Calculations on Ti$_4$Y$_2$O$_{11}$ in No. 15 with r2SCAN yield a rms displacement at 298 K (Y, a) of 0.080 Å, a rms displacement at 298 K (Y, b) of 0.073 Å, a rms displacement at 298 K (Y, c) of 0.072 Å, a rms displacement at 298 K (Ti, a) of 0.071 Å, a rms displacement at 298 K (Ti, b) of 0.065 Å and a rms displacement at 298 K (Ti, c) of 0.069 Å. Calculations on Nb$_7$BaO$_9$ in No. 123 with r2SCAN yield a rms displacement at 298 K (Ba, c) of 0.077 Å, a rms displacement at 298 K (Ba, perpendicular to c) of 0.083 Å, a rms displacement at 298 K (Nb, c) of 0.055 Å, a rms displacement at 298 K (Nb, perpendicular to c) of 0.051 Å, a rms displacement at 298 K (O, c) of 0.067 Å and a rms displacement at 298 K (O, perpendicular to c) of 0.071 Å. Calculations on Ca$_2$BN$_2$F in No. 62 with r2SCAN yield a rms displacement at 298 K (N, a) of 0.097 Å, a rms displacement at 298 K (N, b) of 0.103 Å, a rms displacement at 298 K (N, c) of 0.092 Å, a rms displacement at 298 K (F, a) of 0.098 Å, a rms displacement at 298 K (F, b) of 0.100 Å and a rms displacement at 298 K (F, c) of 0.106 Å. Calculations on Mn$_4$Ho$_8$Ba$_5$O$_{21}$ in No. 87 with r2SCAN+U yield a rms displacement at 298 K (Ba, c) of 0.083 Å, a rms displacement at 298 K (Ba, perpendicular to c) of 0.087 Å, a rms displacement at 298 K (Ho, c) of 0.063 Å, a rms displacement at 298 K (Ho, perpendicular to c) of 0.063 Å, a rms displacement at 298 K (Mn, c) of 0.069 Å and a rms displacement at 298 K (Mn, perpendicular to c) of 0.072 Å. Calculations on NiBr$_2$ in No. 166 with r2SCAN+U+rVV10 yield a rms displacement at 298 K (Ni, c) of 0.125 Å, a rms displacement at 298 K (Ni, perpendicular to c) of 0.096 Å, a rms displacement at 298 K (Br, c) of 0.118 Å and a rms displacement at 298 K (Br, perpendicular to c) of 0.103 Å. Calculations on Fe$_2$H$_3$P$_3$O$_9$ in No. 176 with r2SCAN+U yield a rms displacement at 298 K (O, c) of 0.108 Å and a rms displacement at 298 K (O, perpendicular to c) of 0.132 Å. Calculations on SrBaNF in No. 160 with r2SCAN yield a rms displacement at 298 K (F, c) of 0.131 Å and a rms displacement at 298 K (F, perpendicular to c) of 0.146 Å. Calculations on Rb$_6$H$_5$Cl in No. 12 with r2SCAN+rVV10 yield a rms displacement at 298 K (Rb, a) of 0.176 Å, a rms displacement at 298 K (Rb, b) of 0.177 Å, a rms displacement at 298 K (Rb, c) of 0.177 Å, a rms displacement at 298 K (H, a) of 0.218 Å, a rms displacement at 298 K (H, b) of 0.218 Å and a rms displacement at 298 K (H, c) of 0.218 Å. Calculations on BiGaNi$_2$Zr$_2$ in No. 122 with r2SCAN yield a rms displacement at 298 K (Bi, c) of 0.067 Å and a rms displacement at 298 K (Bi, perpendicular to c) of 0.063 Å. With r2SCAN+rVV10, we obtain for Ca$_4$P$_2$Te in No. 122 a rms displacement at 298 K (Ca, c) of 0.100 Å, a rms displacement at 298 K (Ca, perpendicular to c) of 0.107 Å, a rms displacement at 298 K (P, c) of 0.089 Å, a rms displacement at 298 K (P, perpendicular to c) of 0.101 Å, a rms displacement at 298 K (Te, c) of 0.094 Å and a rms displacement at 298 K (Te, perpendicular to c) of 0.092 Å. With r2SCAN+rVV10, we obtain for Bi$_2$MgCa$_2$ in No. 36 a rms displacement at 298 K (Ca, a) of 0.116 Å, a rms displacement at 298 K (Ca, b) of 0.131 Å, a rms displacement at 298 K (Ca, c) of 0.171 Å, a rms displacement at 298 K (Mg, a) of 0.110 Å, a rms displacement at 298 K (Mg, b) of 0.122 Å and a rms displacement at 298 K (Mg, c) of 0.139 Å. With r2SCAN, we obtain for YPdGa2 in Cmcm a rms displacement at 298 K (Ga, a) of 0.089 Å, a rms displacement at 298 K (Ga, b) of 0.093 Å and a rms displacement at 298 K (Ga, c) of 0.077 Å. With r2SCAN, we obtain for Ni$_2$SrP$_2$ in No. 139 a rms displacement at 298 K (Sr, c) of 0.094 Å, a rms displacement at 298 K (Sr, perpendicular to c) of 0.090 Å, a rms displacement at 298 K (Ni, c) of 0.106 Å, a rms displacement at 298 K (Ni, perpendicular to c) of 0.089 Å, a rms displacement at 298 K (P, c) of 0.102 Å and a rms displacement at 298 K (P, perpendicular to c) of 0.085 Å. With r2SCAN, we obtain for ZnBa$_2$Se$_2$F$_2$ in No. 115 a rms displacement at 298 K (F, c) of 0.118 Å and a rms displacement at 298 K (F, perpendicular to c) of 0.107 Å. With r2SCAN+rVV10, we obtain for PrK$_2$Cl$_5$ in No. 62 a rms displacement at 298 K (Cl, a) of 0.148 Å, a rms displacement at 298 K (Cl, b) of 0.134 Å and a rms displacement at 298 K (Cl, c) of 0.134 Å. Calculations on ordered W$_{0.5}$Mo$_{0.5}$ in No. 65 with r2SCAN yield a rms displacement at 298 K (W, a) of 0.047 Å, a rms displacement at 298 K (W, b) of 0.047 Å, a rms displacement at 298 K (W, c) of 0.048 Å, a rms displacement at 298 K (Mo, a) of 0.049 Å, a rms displacement at 298 K (Mo, b) of 0.050 Å and a rms displacement at 298 K (Mo, c) of 0.049 Å. Calculations on clinoenstatite-type MgGeO$_3$ with r2SCAN yield a rms displacement at 298 K (Mg, a) of 0.078 Å, a rms displacement at 298 K (Mg, b) of 0.073 Å, a rms displacement at 298 K (Mg, c) of 0.069 Å, a rms displacement at 298 K (Ge, a) of 0.060 Å, a rms displacement at 298 K (Ge, b) of 0.064 Å and a rms displacement at 298 K (Ge, c) of 0.060 Å. With r2SCAN+rVV10, we obtain for ordered Hf$_{0.5}$Ti$_{0.5}$S$_3$ in No. 6 a rms displacement at 298 K (S, a) of 0.094 Å, a rms displacement at 298 K (S, b) of 0.099 Å and a rms displacement at 298 K (S, c) of 0.100 Å. With r2SCAN, we obtain for ZrGa$_5$La$_3$O$_{14}$ in No. 150 a rms displacement at 298 K (La, c) of 0.078 Å, a rms displacement at 298 K (La, perpendicular to c) of 0.082 Å, a rms displacement at 298 K (Ga, c) of 0.071 Å, a rms displacement at 298 K (Ga, perpendicular to c) of 0.080 Å, a rms displacement at 298 K (Zr, c) of 0.065 Å and a rms displacement at 298 K (Zr, perpendicular to c) of 0.075 Å. Calculations on PtBaTeO$_6$ in No. 149 with r2SCAN yield a rms displacement at 298 K (Ba, c) of 0.077 Å, a rms displacement at 298 K (Ba, perpendicular to c) of 0.097 Å, a rms displacement at 298 K (Pt, c) of 0.079 Å, a rms displacement at 298 K (Pt, perpendicular to c) of 0.059 Å, a rms displacement at 298 K (Te, c) of 0.079 Å and a rms displacement at 298 K (Te, perpendicular to c) of 0.060 Å. With r2SCAN+rVV10, we obtain for Sc2Te3 in Fddd a rms displacement at 298 K (Sc, a) of 0.109 Å, a rms displacement at 298 K (Sc, b) of 0.104 Å, a rms displacement at 298 K (Sc, c) of 0.101 Å, a rms displacement at 298 K (Te, a) of 0.103 Å, a rms displacement at 298 K (Te, b) of 0.099 Å and a rms displacement at 298 K (Te, c) of 0.098 Å. Calculations on Sr2CaBi2 in P-3m1 with r2SCAN+rVV10 yield a rms displacement at 298 K (Sr, c) of 0.141 Å, a rms displacement at 298 K (Sr, perpendicular to c) of 0.126 Å, a rms displacement at 298 K (Ca, c) of 0.143 Å, a rms displacement at 298 K (Ca, perpendicular to c) of 0.148 Å, a rms displacement at 298 K (Bi, c) of 0.122 Å and a rms displacement at 298 K (Bi, perpendicular to c) of 0.120 Å. Calculations on Er$_2$O$_2$CN$_2$ in No. 164 with r2SCAN yield a rms displacement at 298 K (Er, c) of 0.066 Å, a rms displacement at 298 K (Er, perpendicular to c) of 0.068 Å, a rms displacement at 298 K (C, c) of 0.071 Å, a rms displacement at 298 K (C, perpendicular to c) of 0.087 Å, a rms displacement at 298 K (O, c) of 0.077 Å and a rms displacement at 298 K (O, perpendicular to c) of 0.076 Å. With r2SCAN, we obtain for BaCaMg2Ge2 in P-3m1 a rms displacement at 298 K (Ba, c) of 0.106 Å, a rms displacement at 298 K (Ba, perpendicular to c) of 0.121 Å, a rms displacement at 298 K (Ca, c) of 0.115 Å, a rms displacement at 298 K (Ca, perpendicular to c) of 0.131 Å, a rms displacement at 298 K (Mg, c) of 0.192 Å and a rms displacement at 298 K (Mg, perpendicular to c) of 0.104 Å.